Simulation summary

Q: What does r²SCAN+rVV10//rev-vdW-DF2 give for the elementary step Al(CH2CHCH2)Cl* → AlCl* + CH2CHCH2* on NiAl(110) with mixed Al/Ni termination (remark: this method puts whole depositions too far uphill)?
A: The reaction energy for separately adsorbed reactants and products is 0.13 eV.

Task: estimate the r²SCAN+rVV10 result for a free-standing (001) slab of tetragonal (P42/nmc) HfO2 with 4 cation layers (indices w.r.t. 3.6×3.6×5.2 Å cell, O swapped for 2 F on both sides, 2× per side per 25 Å²) (remark: not checked against measurements; the film left that phase as it relaxed, and what it became depends on the search).
Answer: mean Bader charge of the cations in cation layer 1, counted inward from the surface and averaged over the two faces 2.78 e and mean Bader charge of the cations in cation layer 2, counted inward from the surface and averaged over the two faces 2.67 e

Q: What does r²SCAN+rVV10 give for the reaction H2 → H* + H* (dissociative adsorption) on clean (111) surface of Cu (0.88 nm² slab cell)?
A: The zero-point energy correction to the activation energy from the adsorbed state is -0.02 eV, the ZPE correction to the apparent activation barrier, measured from the separated reactants is 0.00 eV, the ZPE contribution to the adsorption energy of the precursor state before reaction is 0.02 eV and the zero-point vibrational contribution to the energy of reaction, with the separated reactants as the zero of energy and the product as the final state is 0.05 eV.

Task: estimate the B3LYP-D4/C-PCM with no outer waters result for aqueous [Ga(C2H3N3)(H2O)5]³⁺ (octahedral, singlet, ligand bound by 1 ring N, protonated at ring N; ligand, in any protonation state: 1,2,3-triazole).
Answer: highest normal-mode frequency (harmonic) 3785 cm^-1

Q: What does B2GP-PLYP-D3(BJ)//ωB97X-D3(BJ) give for the gas-phase ion-pair formation e⁻ + OsMe4 → OsMe3⁺ + CH3⁻ + e⁻ (remark: not checked against measurements)?
A: The thermochemical reaction threshold ΔE(0 K) is 10.17 eV.

Task: estimate the optB88-vdW//rev-vdW-DF2 result for the reaction HF* → F* + H* on Mo/Si-terminated tetragonal MoSi2(110) (remark: the same calculation in rev-vdW-DF2 missed its lab check).
Answer: forward activation barrier from the adsorbed reactant 0.37 eV and transition-state energy referenced to the vapor-phase reactant 0.00 eV

Q: What does ωB97X-D3(BJ) give for gaseous Zr(OtBu)4 (name: tetrakis(tert-butoxo)zirconium)?
A: The zero-point energy is 13.703 eV.

Task: estimate the HSE06 ΔSCF result for an As atom (bonded to 4 In at 2.63 to 2.65 Å; 8.2 Å into the InAs from the interface) in a stack of HfO2 film on the In-terminated InAs(001) substrate (remark: atoms' shifts narrowly missed their lab check; one small model of the interface).
Answer: ΔEB(As 3d) referenced to the average line position inside the InAs 0.00 eV

Q: What does r²SCAN+rVV10 give for wurtzite Al0.67Sc0.33N with Ca on 8.33% of the cation sites and Si on 8.33% of the cation sites (stress-free, one quasi-random Al24Sc16Si4Ca4N48 cell)?
A: The mean Bader net atomic charge on aluminum is 2.49 e, the mean Bader net atomic charge on scandium is 1.88 e, the mean Bader net atomic charge on silicon is 3.10 e, the mean Bader net atomic charge on calcium is 1.42 e and the mean Bader net atomic charge on nitrogen is -2.25 e.

Task: estimate the LAK + Boltzmann transport with a constant relaxation time result for Cu3P (P63cm) (r2SCAN structure) (remark: the same calculation in r2SCAN missed its lab check on Hall coefficients for a constant mean free path; a component's sign depends on the scattering that is assumed).
Answer: weak-field ordinary Hall coefficient at 295 K with the magnetic field along the a axis -15.2 ×10⁻¹⁰ m³/C, low-field ordinary Hall coefficient RH at 295 K for B ∥ c 57.4 ×10⁻¹⁰ m³/C and ordinary Hall coefficient R0 in the weak-field limit at 295 K, averaged over directions (negative for electron-like carriers) 9.01 ×10⁻¹⁰ m³/C

Q: What does B3LYP-D4/C-PCM give for the first transition state in the aqueous cleavage of the Si-O bond of Si(CH2SiH3)(OH)2-OSiH3 (a cluster model of a low-k film or a silane's monolayer) by acid hydrolysis with H3O⁺ (3 further explicit waters, etchant at 1 mol/L, associative path; at this point: Si-O forms and H transfer)?
A: The length of the Si–O bond to the leaving group is 1.839 angstrom, the magnitude of the imaginary wavenumber is 451 cm^-1, the bond-forming Si–O distance is 2.031 angstrom and the ∠(forming bond, bond to LG) is 176 °.

Q: What does r²SCAN ΔSCF on r²SCAN+rVV10 geometries give for a surface Co atom (bonded to 7 Si, and to Si of the adsorbate; 0.5 Å below the adsorbate-free surface's top heavy atom) beside reacted SiH3Cl (split into SiH3 (on Co and Si) and Cl (on Co and Si)) on clean Si-Co-Si trilayer-terminated CoSi2(111) (at a coverage of 0.91/nm²) (remark: its lab check passed, but had no case like this; other products may be lower)?
A: The ΔBE(Co 2p3/2) vs. the substrate peak is 0.32 eV, the Co 2p3/2 initial-state shift vs. the substrate line is 0.34 eV and the final-state term of ΔEB(Co 2p3/2) relative to the substrate peak is -0.02 eV.

Q: What does CCSD(T)//ωB97X-D3(BJ) give for the electron-impact fragmentation of ZrF3Cl gas into the cation ZrF3⁺ and the atomic anion Cl⁻ (remark: not checked against measurements)?
A: The thermochemical reaction threshold ΔE(0 K) is 9.49 eV.

Task: estimate the r2SCAN result for the recoil ejection of F from the surface of bare TiN(100) + 1.4 F/nm² (topmost F, bonded to 1 surface Ti atom, initial velocity along the outward normal, 0.71 nm² supercell, T = 0 K).
Answer: F–Ti distance (bond to the surface, before recoil) 1.83 angstrom, pre-kick Bader charge of the kicked F -0.69 e and mean Bader charge on the bonded Ti neighbors before the kick 1.99 e

Task: estimate the r²SCAN with spin–orbit coupling result for L12 Au3Li (at the r2SCAN equilibrium geometry).
Answer: ρ₀ × λ, isotropic constant electron mean free path 13.8 ×10⁻¹⁶ Ω m²

Q: What does r²SCAN ΔSCF on r²SCAN+rVV10 geometries give for a C atom (in C5H10O2; bonded to 3 H and C; one of 3 alike) of reacted tBuCOOH (turned into C6H13O2 (with CH3 from the slab, on Si)) on α-cristobalite SiO2(101) slab terminated by 2.4 Me3SiO and 2.4 OH groups per nm² of surface (at a coverage of 0.61/nm²) (remark: not checked against measurements; one of several forms of this termination; other products may be lower)?
A: The core-level C 1s binding-energy shift (relative to C bonded to 3 H and C in gaseous tBuCOOH) is -0.83 eV, the initial-state part of the C 1s shift (relative to C bonded to 3 H and C in gaseous tBuCOOH) is -0.12 eV and the final-state (screening) part of the C 1s shift (relative to C bonded to 3 H and C in gaseous tBuCOOH) is -0.71 eV.